First-principles data

- CH₂CHCC(ads) → CHCHCC(ads) + H(ads) on RuAl(110) with mixed Al/Ru termination: optB88-vdW//rev-vdW-DF2 (remark: not checked against measurements) reaction energy with each species adsorbed separately -0.28 eV
- reaction Al(CH3)3* → Al(CH3)2* + CH3* on Al/Ni-terminated NiAl(110) precovered with 3.0 (EtCp) per nm², lateral cell area: 1.64 nm²: r²SCAN+rVV10//rev-vdW-DF2 (remark: this method puts whole depositions too far uphill; it may split as it lands) reaction energy with each species adsorbed separately 0.66 eV
- elementary step cyclo[CCHCHCHCH]* + O* -> cyclo[CCCHCHCH]* + OH* on the Ir(100) surface: rev-vdW-DF2 (remark: not checked against measurements) reaction energy with each species adsorbed separately -0.11 eV
- N loss from adsorbed N₂O to give NO* and N* on Ru(0001) after preadsorption of 1.9 C5H5 per nm², lateral cell area: 1.59 nm²: rev-vdW-DF2 (remark: not checked against measurements) reaction energy with each species adsorbed separately -2.02 eV
- surface reaction SiCl₃I_ads → SiCl₂I_ads + Cl_ads on tetragonal MoSi₂(110) terminated by both Mo and Si atoms: optB88-vdW//rev-vdW-DF2 (remark: not checked against measurements) reaction energy with each species adsorbed separately -0.60 eV
- amorphous SiBCN containing 8 atomic percent hydrogen (modeled as Si₂₈B₂₄N₅₄C₈H₁₀), reaction Si-N + CH3OH → Si-OCH3 + H-N of one molecule with one Si-N bond, lowest-lying among such bonds considered: PBE0-D3(BJ) on r²SCAN+rVV10 geometries (remark: the same calculation in r2SCAN+rVV10 missed its lab check on reaction energies; the glass is a bond-switching model; this glass's gap and easiest reactions may be those of defects) E(product) − E(empty glass) − E(free molecule) -2.27 eV
- otherwise clean AlN(10-10), reaction NH2* + H* → NH* + H2(g) (elimination from an adsorbed fragment; the group's H leaves with the other site's H) at two bonded surface atoms (Al-NH2 and N-H), 1.23 nm² cell: RPBE//r²SCAN+rVV10 (remark: not checked against measurements; other bonds change too; the initial surface has a lower form; the path's product lies well above the lowest; the surface rearranged as it relaxed) energy change of reaction, final state = separated products 4.24 eV, energy change of reaction up to the adsorbed products 4.27 eV
- the reaction SiHF2* → SiF2* + H* on Rh(100): optB88-vdW//rev-vdW-DF2 (remark: not checked against measurements) reaction energy with each species adsorbed separately -0.98 eV
- CHCC* → CCC* + H* on Al/Cu-terminated θ-CuAl₂(101): rev-vdW-DF2 (remark: not checked against measurements; the surface itself rearranges) reaction energy with each species adsorbed separately 0.69 eV
- SiH₂Cl₂* → SiH₂Cl* + Cl* reaction on PF₃-precovered (3.1 PF₃/nm²) RuSi(110) of CsCl type with Ru/Si termination, lateral cell area: 0.97 nm²: rev-vdW-DF2 (remark: not checked against measurements; it may split as it lands) reaction energy with each species adsorbed separately 0.10 eV
- amorphous SrTiO3, reaction Sr-O + NH3 → Sr-NH2 + H-O of one molecule with one Sr-O bond, lowest found in a search over such bonds: PBE0-D3(BJ) on r²SCAN+rVV10 geometries (remark: the same calculation in r2SCAN+rVV10 missed its lab check on reaction energies; a learned potential made the glass; the search is unsure in glasses with a metal; the attacked bond doesn't fully break) E(product) − E(empty glass) − E(free molecule) 0.05 eV
- reaction Al(CH₃)ClF* → Al(CH₃)F* + Cl* on Al-terminated D023-ZrAl₃(110): RPBE//rev-vdW-DF2 (remark: this method puts whole depositions too far uphill) reaction energy with each species adsorbed separately -0.03 eV